{"compound": "diamond-cubic Ge", "system": "C–vacancy pair (C_Ge–V_Ge), at the measured lattice, charge -2, spin 1, about Cs symmetry, nucleus: Ge with 4 Ge at 2.46 to 2.51 Å, 4.92 Å from the atom with the most spin, mean of 2 alike", "method": "HSE06", "remark": "the isotropic part lacks core polarization", "a_iso(⁷³Ge) [MHz]": -3.87, "⁷³Ge dipolar hyperfine constant T (A∥ = a_iso + 2T) [MHz]": -0.48}